[rev-vdW-DF2] MnP-type PdSi in Pnma, (010) surface, 6.9 Å film: average DOS within approximately ±0.2 eV of the Fermi level = 0.377 states/eV per atom
[DFT-PBEsol] tetragonal Li2Sn5 in No. 127, (100) surface, film thickness 5.1 Å: average DOS within approximately ±0.2 eV of the Fermi level = 0.430 states/eV per atom
[DFT-PBEsol] face-centered cubic Pd: average DOS within approximately ±0.2 eV of the Fermi level = 2.245 states/eV per atom, average Fermi velocity = 2.773 10⁵ m/s
[DFT-PBEsol] rhombohedral CoLa2Ni in No. 160: average DOS within approximately ±0.2 eV of the Fermi level = 1.257 states/eV per atom, average Fermi velocity = 2.058 10⁵ m/s
[DFT-PBEsol] tetragonal InN2Y in No. 123: average DOS within approximately ±0.2 eV of the Fermi level = 0.024 states/eV per atom
[DFT-PBE] cubic AuPt3 in No. 221, (111) surface, film thickness 11.6 Å (remark: doubtful): average DOS within approximately ±0.2 eV of the Fermi level = 1.076 states/eV per atom
[LDA (VWN)] trigonal S2V in No. 164, 2D sheet, number of layers: 4: average DOS within approximately ±0.2 eV of the Fermi level = 0.675 states/eV per atom
[DFT (LDA)] KHg2 in Imma, (110) surface, 6.5 Å film: average DOS within approximately ±0.2 eV of the Fermi level = 0.537 states/eV per atom
[DFT-PBEsol] yuanjiangite (AuSn), (10-10) surface, film thickness 18.8 Å (remark: doubtful): average DOS within approximately ±0.2 eV of the Fermi level = 0.349 states/eV per atom
[AM05] δ′-NTi2 in No. 141, (100) surface, film thickness 6.2 Å: average DOS within approximately ±0.2 eV of the Fermi level = 0.555 states/eV per atom
[DFT-PBEsol] rhombohedral C2GeSi5 in No. 160, (11-20) surface, film thickness 8.2 Å: average DOS within approximately ±0.2 eV of the Fermi level = 0.161 states/eV per atom
[revPBE] C54 Si2Ti in No. 70, (010) surface, film thickness 4.1 Å: average DOS within approximately ±0.2 eV of the Fermi level = 0.750 states/eV per atom
[DFT-PBE] NiPt, thin film exposing the (100) face, film thickness ~9 Å, {111}-oriented with respect to the parent cubic axes, Pd in place of the outermost Pt: average DOS within approximately ±0.2 eV of the Fermi level = 1.516 states/eV per atom, spin polarisation in the vicinity of the Fermi level = -67.61 %, highest spin magnetic moment among all atomic sites = 0.899 μ_B
[DFT-PBEsol] trigonal SSeV in No. 156, 2D sheet, number of layers: 3: average DOS within approximately ±0.2 eV of the Fermi level = 0.794 states/eV per atom
[DFT-PBE] orthorhombic PtSi, (001) surface, film thickness 12.0 Å: average DOS within approximately ±0.2 eV of the Fermi level = 0.318 states/eV per atom
[DFT-PBE] rhombohedral CoNiSi4 in No. 166, (11-20) surface, film thickness 7.6 Å: average DOS within approximately ±0.2 eV of the Fermi level = 0.441 states/eV per atom
[DFT-r2SCAN] trigonal Ni2PtSi6 in No. 164, (11-20) surface, film thickness 5.9 Å: average DOS within approximately ±0.2 eV of the Fermi level = 0.495 states/eV per atom
[DFT-PBEsol] Si5C3 in Cm: average DOS within approximately ±0.2 eV of the Fermi level = 0.121 states/eV per atom
[PBEsol+D3(BJ)] rhombohedral AgSe2Tl in No. 160: average DOS within approximately ±0.2 eV of the Fermi level = 0.287 states/eV per atom, average Fermi velocity = 3.375 10⁵ m/s
[DFT-PBEsol] monoclinic Ag in No. 12, (100) surface, film thickness 7.3 Å: average DOS within approximately ±0.2 eV of the Fermi level = 0.325 states/eV per atom
[DFT-PBEsol] AlCo, thin film exposing the (110) face, ~8 Å thick: average DOS within approximately ±0.2 eV of the Fermi level = 0.718 states/eV per atom
[DFT-PBE] monoclinic Ga3Pd7 in No. 12, (010) surface, film thickness 8.2 Å: average DOS within approximately ±0.2 eV of the Fermi level = 0.433 states/eV per atom
[DFT-r2SCAN] Ni2PAs in C2/m, (010) surface, 7.0 Å film: average DOS within approximately ±0.2 eV of the Fermi level = 0.435 states/eV per atom
[DFT-r2SCAN] hexagonal NbOSe in No. 186: average DOS within approximately ±0.2 eV of the Fermi level = 1.211 states/eV per atom
[DFT-PBEsol] orthorhombic Mo2W in No. 69, (001) surface, film thickness 20.0 Å: average DOS within approximately ±0.2 eV of the Fermi level = 0.714 states/eV per atom
[r²SCAN+SOC] CaLi2, thin film exposing the (10-10) face, ~11 Å thick: average DOS within approximately ±0.2 eV of the Fermi level = 0.703 states/eV per atom
[RPBE] WC-type NV, (11-20) surface, film thickness 8.2 Å: average DOS within approximately ±0.2 eV of the Fermi level = 0.641 states/eV per atom
[rev-vdW-DF2] orthorhombic C3NbTaTi in No. 44, (010) surface, film thickness 8.9 Å: average DOS within approximately ±0.2 eV of the Fermi level = 0.278 states/eV per atom
[DFT-PBEsol] Si2V, thin film exposing the (0001) face, thickness ≈ 8 Å, Cr substituted for the outermost V: average DOS within approximately ±0.2 eV of the Fermi level = 0.723 states/eV per atom
[AM05] hexagonal N2NbTa in No. 187: average DOS within approximately ±0.2 eV of the Fermi level = 0.080 states/eV per atom
[DFT-PBE] monoclinic NiPtSi2Ti2 in No. 11, (010) surface, film thickness 7.4 Å: average DOS within approximately ±0.2 eV of the Fermi level = 0.847 states/eV per atom
[DFT-r2SCAN] monoclinic NiPdSi2 in No. 11, (001) surface, film thickness 11.7 Å: average DOS within approximately ±0.2 eV of the Fermi level = 0.383 states/eV per atom